First-principles data

According to PET-OMAD-S (machine-learned potential), AgNaS [Cmcm] has a shear modulus (Hill average) of 14.79 GPa, a Young's modulus (Hill average) of 37.36 GPa, a highest zone-centre vibration of the computed cell of 329.8 cm⁻¹, a Poisson's ratio (Hill average) of 0.263, a longitudinal speed of sound in a polycrystal of 3.239 km/s and a transverse speed of sound in a polycrystal of 1.836 km/s.

According to rev-vdW-DF2, Sc2Ge2Te5 [P-3m1] (-0.75% biaxial strain in the (0001) plane) has an energy relative to the unstrained cell of 0.899 meV/atom and a mean in-plane stress, positive in tension of -0.640 GPa.

At the DFT (LDA) level, 1T'-molybdenum(IV) telluride shows a density of states within about 0.4 eV of the Fermi level of 0.349 states/eV per atom.

According to DFT-PBE, Ge3SiO8 [C2/m] has a hole mass (harmonic mean over directions) of 1.339 m_e.

At the DFT-PBE level, HfGeSi2O8 [Pm] (+1.5% biaxial strain in the (010) plane) shows a theoretical band gap of 1.74 eV.

At the DFT-PBE level, the cadmium mercury telluride CdHgTe2 [R3m] shows a lattice constant a of 4.698 Å, a lattice constant c of 22.96 Å, a density of 6.450 g/cm³ and a mean distance to the nearest neighbour of 2.872 Å.

According to DFT-PBEsol, SiGe [P-3m1] (-3% uniaxial strain along [0001]) has a mean transverse strain of 0.520 %.

According to HSE03, the sodium vanadium aluminum oxide Na2VAlO4 [C2/m] (spins alternating (010) planes) has a largest spin moment on one atom of 1.556 μB.

At the DFT (LDA) level, B1 cadmium(II) sulfide (started as rocksalt) (remark: doubtful: it includes the strain energy of another functional's geometry) shows an energy relative to the zinc blende structure of 55.36 meV/atom.

At the DFT-PBEsol level, FePd3Cu3Al intermetallic [P-4m2] (+2.4% biaxial strain in the (001) plane, other dimensions held) shows a mean distance to the nearest neighbour of 2.648 Å, a shortest distance from Fe to its first shell of neighbours of 2.675 Å and a longest distance from Fe to its first shell of neighbours of 2.738 Å.

At the DFT (LDA) level, the molybdenum bromide MoBr6 [Im-3m] shows a volume of 37.1 Å³ per atom.

At the DFT-PBE level, Ge2Si [P3m1] shows a volume of 22.5 Å³ per atom.